First-principles data

Formula	Space group	System	Functional	Remark	Result
OsAl	Pm-3m	averaged over orientations, single crystal with fully diffuse surfaces	RPBE + a Boltzmann size-effect model	not checked against measurements; its bulk resistivity comes from a calculation that missed its lab check	thin-film resistivity at 295 K (5 nm thick) 12.7 μΩ cm; thin-film resistivity at 295 K (10 nm thick) 9.84 μΩ cm; thin-film resistivity at 295 K (20 nm thick) 8.33 μΩ cm; thin-film resistivity at 295 K (50 nm thick) 7.48 μΩ cm
glassy InGaZnO4	-	O atom (bonded to 2 Ga and 1 Zn; to 2 Ga and 2 Zn without the defect; 2.68 Å from the defect) at an O vacancy (charge +2; the missing O was bonded to 1 In and 2 Ga; nearest metals Ga at 1.9 Å, Ga at 2.2 Å, In at 2.3 Å, Zn at 2.8 Å and Zn at 2.9 Å)	r²SCAN	such values missed their lab check; a learned potential made the glass	quadrupole coupling C_Q of ¹⁷O 5.30 MHz; field-gradient asymmetry η 0.56
amorphous HfO2 with 6.7 OH/nm²	-	reaction O-H* + Hf(MeCp)2Me(OMe) → O-Hf(MeCp)2(OMe)* + CH4 (Hf(MeCp)2Me(OMe) = methoxo(methyl)bis(methylcyclopentadienyl)hafnium) at a full inhibitor layer of acetylacetone (enol) (bound by Hacac + OH* → C5H7O2* + H2O; 3.3 per nm²), less one molecule per cell,, 1.19 nm² cell	r2SCAN+rVV10	an unconfirmed saddle; one patch of a glass that a learned potential made	reacting H-C distance at the transition state 1.52 Å; reacting Hf-O distance at the transition state 2.19 Å; reacting O-H distance at the transition state 1.11 Å; reacting Hf-C distance at the transition state 2.61 Å
wz-GaN with a cation-site Sc concentration of 16.7%	-	stress-free, one quasi-random Ga40Sc8N48 cell, uniform polarization reversal through the layered hexagonal structure	LDA	the same calculation in r2SCAN+rVV10 missed its lab check; real films switch at far lower fields	intrinsic coercive field from the path's steepest slope (forward) 29.8 MV/cm; intrinsic coercive field from the path's steepest slope (backward) 29.9 MV/cm
splitting of BHN(CH3)2* into co-products N(CH3)2* and BH* on the (111) face of molybdenum	-	-	rev-vdW-DF2	this method missed its lab check	activation barrier from the adsorbed reactant 0.71 eV
one Ti atom on free-standing graphene with a single C vacancy	-	-	RPBE on r2SCAN+rVV10 geometries	not checked against measurements; leaving the opening costs more	barrier to pass through the sheet from where it lands 3.61 eV
amorphous oxide with a metal composition of In:Ga:Zn = 2:1:3	-	Zn atom (neighbours O at 1.92, 1.93, 1.99 and 2.14 Å; H at 1.88 Å; nearest metal Zn at 2.64 Å; 1.88 Å from the defect) at interstitial H (charge 0; as H on metal; nearest metals Zn at 1.6 Å, Zn at 1.7 Å, Zn at 1.9 Å, Zn at 3.2 Å and Zn at 3.2 Å)	LAK on r2SCAN geometries	a learned potential made the glass; the structure isn't a minimum in HSE06; the isotropic part lacks core polarization; this form is never the stable one in HSE06	isotropic ⁶⁷Zn hyperfine coupling -15.4 MHz; principal ⁶⁷Zn hyperfine value (smallest in size) -8.1 MHz; principal ⁶⁷Zn hyperfine value (middle in size) -17.7 MHz; principal ⁶⁷Zn hyperfine value (largest in size) -20.3 MHz
gas-phase reaction cyclo[C(CH3)(SiCl3)CHCHCHCH] → cyclo[C(CH2)CHCHCHCH] + SiHCl3	-	-	CCSD(T)//PBE0-D3(BJ)	the same calculation in ωB97M-V missed its lab check on main-group barriers	activation enthalpy at 298 K (one step) 342.7 kJ/mol
gas-phase electron-impact dissociative ionization IF7 + e⁻ → F⁺ + IF6 + 2e⁻	-	-	B2GP-PLYP-D3(BJ)//ωB97X-D3(BJ)	not checked against measurements	thermochemical threshold energy at 0 K 18.77 eV
Nb(110) with 4.9 Cl per nm² on its terrace	-	etch step *NbOCl2 + *Cl → NbOCl3(g) (the Nb is an adatom, and takes Cl from the terrace), 1.23 nm² cell	RPBE//r2SCAN+rVV10	not checked against measurements	desorption energy of the gaseous product 2.11 eV
ZrO2 in the tetragonal P42/nmc structure with Al replacing 6.25% of the cations and F replacing 3.12% of the anions	-	stress-free, one quasi-random Zr30Al2O62F2 cell	PBEsol	the same calculation in r2SCAN+rVV10 missed its lab check	energy relative to the polar Pca21 phase 3.3 meV per formula unit
amorphous In-Ga-O with In:Ga = 2:1	-	12 O atoms (those within 4 Å of the defect) at an O vacancy (charge +2; the missing O was bonded to 1 In and 2 Ga; nearest metals Ga at 2.3 Å, Ga at 2.4 Å, In at 2.4 Å, Ga at 3.1 Å and Ga at 3.1 Å)	r²SCAN	not checked against measurements; a learned potential made the glass; the structure isn't a minimum in HSE06; includes a lasting rearrangement of the glass; without the cell's charged background, about 0.2 eV higher per unit of positive charge	mean initial-state O 1s binding-energy shift (relative to the same atoms without the defect) 0.24 eV